Calculated properties

NbYN2O in Pmc2_1 by DFT (r2SCAN) => elastic Debye temperature θ_D 496.0 K
Pt2Sn2SSe7 in Cm, 2D sheet, 2 layers by rVV10 => reciprocal of the direction-averaged inverse hole effective mass 0.616 m_e
Pd3Mg2Sb in P-3m1, (11-20) surface, 9.1 Å film by DFT (r2SCAN) => workfunction 4.13 eV
G-phase Al12Mn, Zn substitutional on Al, 1 in 24 by DFT (LDA) => density of electronic states g(E) within roughly 0.4 eV on either side of the Fermi level 0.318 states/eV per atom
PdGeBi in C2/m, (1 0 0) surface, 17.5 Å film by DFT (LDA) => density of electronic states g(E) within roughly 0.2 eV on either side of the Fermi level 0.391 states/eV per atom
WGaSe4 in C2/m by PET-OMat-S+D3(BJ) (machine-learned potential) => elastic Debye temperature θ_D 219.7 K
ordered Cd0.75Hg0.25Te in Amm2, Ag substitutional on Hg, 1 in 4 by DFT (r2SCAN) (remark: doubtful) => energy of substitution 0.64 eV
AuKCl2 in C2/m, (0 1 0) surface, 14.8 Å film by HISS => ionization energy 7.32 eV
titanium monosilicide in Cmmm by DFT (PBEsol) => density of electronic states g(E) within roughly 0.2 eV on either side of the Fermi level 0.538 states/eV per atom, Fermi velocity averaged over the Fermi surface 4.352 10⁵ m/s
Al4Ir5Mo in P4/mmm, (1 0 1) surface, 11.4 Å film by DFT (PBEsol) => density of electronic states g(E) within roughly 0.2 eV on either side of the Fermi level 0.394 states/eV per atom
InSiTeS2, 2D sheet by DFT (r2SCAN) => electron band mass 0.54 m_e
Nb3Te2 in I4/mmm, 2D sheet, 1 layer by LDA (VWN) => density of electronic states g(E) within roughly 0.2 eV on either side of the Fermi level 0.494 states/eV per atom
NiCo3Rh2 in P3m1, (11-20) surface, 3.9 Å film by DFT (PBEsol) => magnetization M 1.29 μ_B/atom
RuIr2NiAl4 in P4mm, Pt substituting for Ir (14-fold site), 1 in 8 by hybrid DFT (HSE06) => energy of substitution 0.36 eV
Sn2Ti2TaSe10 in P3m1, P substitutional on Se (site 9 of 10), 1 in 30 by HSE06+D3(BJ) => energy of substitution 1.80 eV
ordered Mg1.5Zn0.5Au in P4/mmm, (1 1 0) surface, 11.7 Å film by DFT (PBEsol) => γ_surf 0.90 J m⁻²